Simulation summary

Within transition-state theory on r2SCAN+rVV10, the reaction Si-O + H2 → Si-H + H-O of one molecule with one Si-O bond in a-SiOₓ (x = 1.5, Si$_{44}$O$_{66}$ model) (for a single 1.66 Å bond selected for its low transition-state energy, attacked Si coordinated by 2 O and 2 Si, leaving O by 2 Si, Si–O–Si angle 147°) (remark: not checked against measurements; the glass is a bond-switching model; may be several orders of magnitude too high; no tunnelling or back reaction) is found to have a log10 of the rate constant in s⁻¹ (once the molecule is beside the bond, 25 °C) of -22.5 and a log10 of the rate per bond in s⁻¹ (in equilibrium with the gas at 1 bar, 25 °C) of -24.6.
ZnS in the cubic F-43m structure with 1.56% of the Zn atoms replaced by Ga (4.0×10²⁰ cm⁻³) (neutral dopants arranged periodically, fixed undoped r2SCAN cell, without spin-orbit interaction) was studied in TASK on r2SCAN geometries (remark: not checked against measurements; one dopant per cell can't show mixed charge states), where its number of free carriers per dopant in the host's bands equals 0.00.
Within r2SCAN+rVV10, Ta(NtBu)(NEt2)3 adsorbed on Si0.5Ge0.5(100), with OH on each dimer's Si and H on its Ge, on alternate sides of the row (undissociated, 0.41 molecules/nm²) (remark: one random arrangement of the alloy) is found to have a shortest hydrogen bond (O-H···N, from the surface's H to the acceptor) of 1.64 Å, a largest change in Ta-N bond length on adsorption of 0.074 Å and a largest change in C-N bond length on adsorption of 0.016 Å.
Nb_5 on clean Ge(100)-p(2×2) with buckled dimers (most stable structure located, not reacted with the substrate) was studied in rev-vdW-DF2 (remark: the same calculation in r2SCAN+rVV10 missed its lab check; an atom lies within the surface; rests on an intact structure that is metastable against reacting with the surface; the program warned about an electronic state), where its binding energy per atom against free atoms (positive if bound) equals 6.40 eV.
Within HSE06, an O vacancy near the interface of ZrO$_2$/SiO$_2$ on the Si(001) substrate (d = 0.8 Å into a-SiO$_2$ from the second SiO$_2$–ZrO$_2$ interface (#3), site coordinated by 1 Si and 2 Zr) (remark: one site in one model; a nearby site is lower; a lower state of another sort isn't counted; not converged with the cell's size; this method missed its lab check) is found to have an effective correlation energy U (charge +1) of -0.09 eV.
A Ga$_\text{Si}$-B$_\text{C}$ pair in 4H-CSi (4H polytype, charge -1, spin 1/2, on the hexagonal site of Si and the quasi-cubic site of C, about Cs symmetry, nucleus: C with 3 Si at 1.85 to 1.86 Å and 1 Ga at 1.98 Å, 3.28 Å from the atom with the most spin, mean of 2 alike) was studied in DD-PBE0 on HSE06 geometries, where its isotropic ¹³C hyperfine coupling a equals 9.01 MHz, its axial ¹³C hyperfine coupling b (A∥ = a + 2b) equals 5.93 MHz and its net spin on the atom (in its Voronoi cell) equals 0.054 electrons.
An ordered alloy with Be on 1 of 16 Ru sites in Ru (P63/mmc) (neutral Ru15Be cell of symmetry P-6m2, in tension along [0001], other stresses relaxed) was studied in PBEsol, where its true tensile stress (at 1% tensile strain) equals 5.07 GPa, its true tensile stress (at 2.5% tensile strain) equals 12.2 GPa, its true tensile stress (at 5% tensile strain) equals 22.6 GPa, its true tensile stress (at 7.5% tensile strain) equals 30.7 GPa, its true tensile stress (at 10% tensile strain) equals 34.8 GPa and its true tensile stress (at 12.5% tensile strain) equals 35.9 GPa.
C on Si's site near the interface of SiO2 on 4H-SiC(1-100) (2.1 Å into the 4H-SiC from interface 2, at a site bonded to 4 C, Fermi level at the VBM of 4H-SiC, against graphite and Si) was studied in r2SCAN (remark: one site in one model; not checked against measurements), where its formation energy (charge 0) equals 3.52 eV.
orthorhombic antipolar Hf$_{0.75}$Zr$_{0.25}$O$_2$ (space group No. 61, Pbca) containing aluminum on 12.5% of its cation sites and charge-balancing oxygen vacancies on 3.12% of its O sites (zero stress, one Hf$_{21}$Zr$_7$Al$_4$O$_{62}$ special quasirandom structure (SQS)) was studied in LDA (remark: not checked against measurements), where its energy relative to the polar Pca21 phase equals -6.5 meV per formula unit.
Within r2SCAN, a V$_\text{Ge}$-P$_\text{Ge}$ pair in alpha-quartz GeO$_2$ (#152) (defect charge of -3) is found to have a Bader charge of O (one atom 3.7 Å from the defect's centre) of -1.43 e, a Bader charge of O (one atom 3.8 Å from the defect's centre) of -1.24 e, a Bader charge of O (one atom 3.9 Å from the defect's centre) of -1.26 e, a Bader charge of O (one atom 4.0 Å from the defect's centre) of -1.43 e, a Bader charge of Ge (one atom 4.0 Å from the defect's centre) of 2.49 e and a Bader charge of O (one atom 4.1 Å from the defect's centre) of -1.24 e.
Within HSE06, a Be$_\text{Ga}$-Be$_\text{Ga}$ pair in wurtzite GaN (charge -1, spin 1/2, about Cs symmetry, nucleus: Be with 4 N at 1.77 to 1.83 Å, part of the defect, 1.77 Å from the atom with the most spin) is found to have a principal ⁹Be hyperfine value (smallest in size) of 1.96 MHz, a principal ⁹Be hyperfine value (middle in size) of 5.06 MHz and a principal ⁹Be hyperfine value (largest in size) of 5.60 MHz.
an O vacancy complexed with added chlorine near the interface of an Al$_2$O$_3$ film with its Si(001) substrate (d = 0.2 Å from interface 1 (upper Si(001)/a-Al$_2$O$_3$ interface) into amorphous Al$_2$O$_3$) was studied in HSE06 (remark: one site in one model; this method missed its lab check), where its isotropic Si-29 hyperfine coupling of the atom with the most spin (charge state 0) equals -360.1 MHz.
B on Ga's site next to a vacancy of Ga in zinc-blende GaAs (F-43m) (charge 0, spin 3/2, about Cs symmetry, nucleus: B with 4 As at 2.13 to 2.16 Å, part of the defect, 2.13 Å from the atom with the most spin) was studied in HSE06 (remark: the ground state is unsure; in a test radical the isotropic part was over 25% off the all-electron value), where its principal ¹¹B hyperfine value (smallest in size) equals -1.11 MHz, its principal ¹¹B hyperfine value (middle in size) equals -2.74 MHz, its principal ¹¹B hyperfine value (largest in size) equals -2.82 MHz and its core-polarization part of the isotropic ¹¹B hyperfine coupling equals -0.03 MHz.
Within PBEsol, the band of the antisymmetric Ir-N stretch of NH2 bonded to two Ir (2 modes per cell) at the reacting site after the step N2H4 → NH2* + NH2* (N2H4 dissociates at its N-N bond) on bare Ir(111) surface (1.0 nm² surface cell) (remark: such values missed their lab check in r2SCAN+rVV10; the product may have lower forms) is found to have a harmonic wavenumber (intensity-weighted mean) of 396 cm-1.
the aqueous conversion of [Fe(C5H8NO4)(OH)(H2O)3]⁺ (octahedral, sextet, ligand bound by 1 amine N and 1 carboxyl O, protonated at carboxyl O) to [Fe(C5H8NO4)(OH)(H2O)3]⁺ (octahedral, sextet, ligand bound by 2 carboxyl O, protonated at amine N) (ligand, in any protonation state: L-glutamate) was studied in ωB97M-V/SMD//B3LYP-D4 with 12 explicit outer waters and a learned potential's vibrations (remark: not checked against measurements; unsure by about 10 kJ/mol), where its standard Gibbs energy change at 25 °C equals 26.0 kJ/mol.
Within r2SCAN molecular dynamics, one impact of a neutral 50 eV Ar atom on reconstructed a-SiO$_2$ surface with F (normal incidence at 0 K, aimed 0.1 Å off the highest Si, the path missing an F 0.8 Å above the top by 0.89 Å and an Si 0.4 Å below the top by 0.10 Å, z measured downward from the host's highest atom, negative above it) (remark: one trajectory, not a mean; a learned potential made the glass) is found to have a gain in potential energy (at 280.9 fs) of 19.49 eV.